First-principles data

orthorhombic Mo2IrB2 in Immm was studied in r²SCAN, where its Im ε_inter at ħω = 0.5 eV equals 58, its Im ε_inter at ħω = 0.75 eV equals 60, its Im ε_inter at ħω = 1 eV equals 45, its Im ε_inter at ħω = 1.25 eV equals 42, its Im ε_inter at ħω = 1.5 eV equals 40 and its Im ε_inter at ħω = 2 eV equals 27.
Within r²SCAN, Pd2Au2Zn5 in P-1 is found to have an Im ε_inter at ħω = 0.5 eV of 92, an Im ε_inter at ħω = 0.75 eV of 43, an Im ε_inter at ħω = 1 eV of 30, an Im ε_inter at ħω = 1.25 eV of 23, an Im ε_inter at ħω = 1.5 eV of 20 and an Im ε_inter at ħω = 2 eV of 11.
Within r²SCAN, cubic NbMn4Ga in F-43m is found to have an Im ε_inter at ħω = 3 eV of 18 and an Im ε_inter at ħω = 5 eV of 10.
Within r²SCAN, cubic PdGaSb in F-43m is found to have an Im ε_inter at ħω = 0.5 eV of 45, an Im ε_inter at ħω = 0.75 eV of 30, an Im ε_inter at ħω = 1 eV of 17, an Im ε_inter at ħω = 1.25 eV of 15, an Im ε_inter at ħω = 1.5 eV of 12 and an Im ε_inter at ħω = 2 eV of 24.
Within r²SCAN, orthorhombic BaAu10Sn in Pmmm is found to have an Im ε_inter at ħω = 0.5 eV of 69, an Im ε_inter at ħω = 0.75 eV of 49, an Im ε_inter at ħω = 1 eV of 45, an Im ε_inter at ħω = 1.25 eV of 33, an Im ε_inter at ħω = 1.5 eV of 22 and an Im ε_inter at ħω = 2 eV of 13.
RhPt3Al4 in R3 was studied in r²SCAN, where its Im ε_inter at ħω = 3 eV equals 13 and its Im ε_inter at ħω = 5 eV equals 7.7.
Within r2SCAN+U, cubic CuRuO3 in Im-3 is found to have an Im ε_inter at ħω = 3 eV of 5.6 and an Im ε_inter at ħω = 5 eV of 6.5.
Within r²SCAN, tetragonal NaAg2BiO4 in P4/nmm is found to have an Im ε_inter at ħω = 3 eV of 4.0 and an Im ε_inter at ħω = 5 eV of 3.2.
Within r²SCAN, tetragonal IrZn8 in I4/mmm is found to have an Im ε_inter at ħω = 0.5 eV of 39, an Im ε_inter at ħω = 0.75 eV of 47, an Im ε_inter at ħω = 1 eV of 41, an Im ε_inter at ħω = 1.25 eV of 37, an Im ε_inter at ħω = 1.5 eV of 31 and an Im ε_inter at ħω = 2 eV of 18.
orthorhombic BaAlSn in Pnma was studied in r²SCAN, where its Im ε_inter at ħω = 3 eV equals 17 and its Im ε_inter at ħω = 5 eV equals 5.5.
orthorhombic CaScAg4 in Cmmm was studied in r²SCAN, where its Im ε_inter at ħω = 3 eV equals 7.3 and its Im ε_inter at ħω = 5 eV equals 4.8.
tetragonal Mn2FePt in I-4m2 was studied in r²SCAN, where its Im ε_inter at ħω = 0.5 eV equals 16, its Im ε_inter at ħω = 0.75 eV equals 25, its Im ε_inter at ħω = 1 eV equals 30, its Im ε_inter at ħω = 1.25 eV equals 27, its Im ε_inter at ħω = 1.5 eV equals 23 and its Im ε_inter at ħω = 2 eV equals 23.
Within r²SCAN, MgTiPdAu in F-43m is found to have an Im ε_inter at ħω = 3 eV of 11 and an Im ε_inter at ħω = 5 eV of 6.9.
orthorhombic HfNbMo4 in Cmmm was studied in r²SCAN, where its Im ε_inter at ħω = 0.5 eV equals 60, its Im ε_inter at ħω = 0.75 eV equals 44, its Im ε_inter at ħω = 1 eV equals 38, its Im ε_inter at ħω = 1.25 eV equals 36, its Im ε_inter at ħω = 1.5 eV equals 37 and its Im ε_inter at ħω = 2 eV equals 29.
Within r²SCAN, monoclinic Ti2Ta3Si4 in P21/c is found to have an Im ε_inter at ħω = 0.5 eV of 76, an Im ε_inter at ħω = 0.75 eV of 49, an Im ε_inter at ħω = 1 eV of 37, an Im ε_inter at ħω = 1.25 eV of 29, an Im ε_inter at ħω = 1.5 eV of 25 and an Im ε_inter at ħω = 2 eV of 19.
Within r²SCAN, orthorhombic Y4Ge3Si in Pmm2 is found to have an Im ε_inter at ħω = 3 eV of 16 and an Im ε_inter at ħω = 5 eV of 9.3.
Within r²SCAN, hexagonal Sr5In5Si in P-6m2 is found to have an Im ε_inter at ħω = 3 eV of 10 and an Im ε_inter at ħω = 5 eV of 4.9.
orthorhombic MgPd4Au in Cmmm was studied in r²SCAN, where its Im ε_inter at ħω = 3 eV equals 9.9 and its Im ε_inter at ħω = 5 eV equals 5.0.
orthorhombic Mo2CoRh in Pmmm was studied in r²SCAN, where its Im ε_inter at ħω = 0.5 eV equals 84, its Im ε_inter at ħω = 0.75 eV equals 87, its Im ε_inter at ħω = 1 eV equals 69, its Im ε_inter at ħω = 1.25 eV equals 53, its Im ε_inter at ħω = 1.5 eV equals 51 and its Im ε_inter at ħω = 2 eV equals 39.
Within r²SCAN, ScPt2Au in P4/mmm is found to have an Im ε_inter at ħω = 3 eV of 17 and an Im ε_inter at ħω = 5 eV of 7.4.
monoclinic Sr4Ge2Bi5 in P2/m was studied in r2SCAN+rVV10, where its Im ε_inter at ħω = 3 eV equals 7.5 and its Im ε_inter at ħω = 5 eV equals 6.2.
rhombohedral Sc4Rh2PdCu in R-3m was studied in r²SCAN, where its Im ε_inter at ħω = 3 eV equals 7.2 and its Im ε_inter at ħω = 5 eV equals 14.
Within r²SCAN, MoCoP in P-62m is found to have an Im ε_inter at ħω = 3 eV of 18 and an Im ε_inter at ħω = 5 eV of 12.
tetragonal Li2Mg3Au2Cd in P-4m2 was studied in r²SCAN, where its Im ε_inter at ħω = 0.5 eV equals 58, its Im ε_inter at ħω = 0.75 eV equals 32, its Im ε_inter at ħω = 1 eV equals 23, its Im ε_inter at ħω = 1.25 eV equals 12, its Im ε_inter at ħω = 1.5 eV equals 6.2 and its Im ε_inter at ħω = 2 eV equals 2.8.